Q: What does MACE-MPA-0 (machine-learned potential) give for TiTa₂NbCo₈ (R3m, #160) (-0.8% uniaxial strain along [0001])?
A: The energy relative to the unstrained cell is 0.563 meV/atom and the uniaxial stress, positive in tension is -1.787 GPa.

Q: What does Tersoff (force field) give for ordered Si₀.₅Ge₀.₅ (P3m1, #156) (+2% uniaxial strain along [0001], other dimensions held)?
A: The energy relative to the unstrained cell is 4.530 meV/atom and the uniaxial stress, positive in tension is 3.369 GPa.

Q: What does SevenNet-l3i5 (machine-learned potential) give for HfZrTiN3 (P3m1) (+1% uniaxial strain along [0001], other dimensions held)?
A: The energy relative to the unstrained cell is 1.402 meV/atom and the uniaxial stress, positive in tension is 3.994 GPa.

Task: estimate the DFT-PBEsol result for TiNbSi₄ (F222, #22) (+0.75% uniaxial strain along [001]) (remark: doubtful).
Answer: energy relative to the unstrained cell 1.039 meV/atom

Task: estimate the MEAM (force field) result for Fe₇Co (P2/m, #10) (-1% uniaxial strain along [010]).
Answer: energy relative to the unstrained cell 0.861 meV/atom and uniaxial stress, positive in tension -2.343 GPa

Q: What does GFN1-xTB (tight binding) give for zinc blende AlP (+0.75% biaxial strain in the (001) plane)?
A: The energy relative to the unstrained cell is 0.763 meV/atom and the mean in-plane stress, positive in tension is 0.720 GPa.

Q: What does MACE-MPA-0 (machine-learned potential) give for Pt₆Si₂Ge (P-6, #174) (+1.8% shear strain between [0001] and [11-20])?
A: The energy relative to the unstrained cell is 0.706 meV/atom and the shear stress is 0.831 GPa.

Q: What does Stillinger-Weber (force field) give for Cd₂HgTe₃ (C222, #21) (+3% biaxial strain in the (001) plane)?
A: The energy relative to the unstrained cell is 10.42 meV/atom and the mean in-plane stress, positive in tension is 1.600 GPa.

Task: estimate the PET-OMAD-S (machine-learned potential) result for alpha-quartz SiO₂ (+3% uniaxial strain along [1-100]).
Answer: energy relative to the unstrained cell 2.566 meV/atom and uniaxial stress, positive in tension 2.146 GPa

Q: What does PET-MAD-S 1.6 (machine-learned potential) give for ordered AlAs₀.₅Sb₀.₅ (P-4m2, #115) (+2% uniaxial strain along [110], other dimensions held)?
A: The energy relative to the unstrained cell is 2.818 meV/atom and the uniaxial stress, positive in tension is 1.714 GPa.

Task: estimate the PET-OMAD-S (machine-learned potential) result for ordered Na₀.₅Li₀.₅Sn₂As₂ (P2/m, #10) (-0.8% biaxial strain in the (001) plane).
Answer: energy relative to the unstrained cell 0.967 meV/atom and mean in-plane stress, positive in tension -0.841 GPa

Q: What does PET-OMat-S (machine-learned potential) give for Y₃Sc₃InN₇ (R3m, #160) (+0.75% biaxial strain in the (0001) plane)?
A: The energy relative to the unstrained cell is 1.714 meV/atom and the mean in-plane stress, positive in tension is 2.779 GPa.

Task: estimate the PET-OMAD-S (machine-learned potential) result for K2TaNbO6 (R3m) (+4.5% biaxial strain in the (0001) plane, other dimensions held).
Answer: energy relative to the unstrained cell 46.13 meV/atom and mean in-plane stress, positive in tension 11.03 GPa

Task: estimate the DFT-PBE result for alpha-CaF₂ (+2% biaxial strain in the (001) plane, other dimensions held).
Answer: energy relative to the unstrained cell 6.265 meV/atom and mean in-plane stress, positive in tension 3.546 GPa

Task: estimate the PET-OMat-S+D3(BJ) (machine-learned potential) result for In₂SbI (P6₃mc, #186) (+1% biaxial strain in the (0001) plane).
Answer: energy relative to the unstrained cell 1.105 meV/atom and mean in-plane stress, positive in tension 0.438 GPa

Task: estimate the PET-OMAD-S (machine-learned potential) result for anti-NiAs-type NbN (+1% uniaxial strain along [0001]).
Answer: energy relative to the unstrained cell 1.326 meV/atom and uniaxial stress, positive in tension 4.269 GPa